According to r2SCAN meta-GGA, SrZnInSi2 [Imm2] has a density of states N(E) averaged over approximately E_F ± 0.2 eV of 0.199 states/eV per atom, a free-carrier plasma energy averaged over all directions of 4.875 eV and a directionally averaged resistivity–mean free path product of 23.47 10⁻¹⁶ Ω m².

According to DFT (PBEsol), RhPtAl2 [I4/mmm] has a density of states N(E) averaged over approximately E_F ± 0.2 eV of 0.254 states/eV per atom, an average v_F of 8.906 10⁵ m/s, an isotropic shear modulus μ (Hill approximation) of 87.51 GPa, an isotropic Young's modulus in the Voigt–Reuss–Hill (VRH) scheme of 230.4 GPa, an elastic modulus C11 of 309.9 GPa and an elastic modulus C12 of 146.2 GPa.

At the HSE06 hybrid DFT level, Sn2CdSe2Te [#156] shows a density of states N(E) averaged over approximately E_F ± 0.2 eV of 0.011 states/eV per atom.

At the r2SCAN meta-GGA level, A15 vanadium-gallium (under +5.4% shear between [110] and [001]) shows a density of states N(E) averaged over approximately E_F ± 0.2 eV of 1.540 states/eV per atom, a strain energy E_s of 1.573 meV per atom and a shear stress σ_s of 1.175 GPa.

According to PBEsol+SOC, LaAuPd2 [R3m] has a density of states N(E) averaged over approximately E_F ± 0.2 eV of 0.547 states/eV per atom.

According to r²SCAN+D3(BJ), Y3N2 [R-3m] has a density of states N(E) averaged over approximately E_F ± 0.2 eV of 0.573 states/eV per atom.

According to HSE06 hybrid DFT, MoPt2 [I4/mmm] has a density of states N(E) averaged over approximately E_F ± 0.2 eV of 0.313 states/eV per atom and an average v_F of 3.501 10⁵ m/s.

At the WC level, MoRbSeO6 [#149] shows a density of states N(E) averaged over approximately E_F ± 0.2 eV of 0.205 states/eV per atom.

According to r2SCAN meta-GGA, Ca2AgZn [P4/mmm] has a density of states N(E) averaged over approximately E_F ± 0.2 eV of 0.737 states/eV per atom, a free-carrier plasma energy averaged over all directions of 6.189 eV, a Drude ħω_p (ab-plane component) of 6.307 eV, an intraband plasma frequency ω_p (E ∥ c) of 5.944 eV, a directionally averaged resistivity–mean free path product of 9.889 10⁻¹⁶ Ω m² and a ρ_0λ within the basal plane of 9.692 10⁻¹⁶ Ω m².

At the revTPSS level, Ca2PdRh [Fm-3m] shows a density of states N(E) averaged over approximately E_F ± 0.2 eV of 0.354 states/eV per atom.

According to WC, SnInSb [#156] (uniaxially strained by +1.5% along [0001]) has a density of states N(E) averaged over approximately E_F ± 0.2 eV of 0.400 states/eV per atom and an average v_F of 8.715 10⁵ m/s.

At the N12 level, PtLaSi3 [#107] shows a density of states N(E) averaged over approximately E_F ± 0.2 eV of 0.315 states/eV per atom.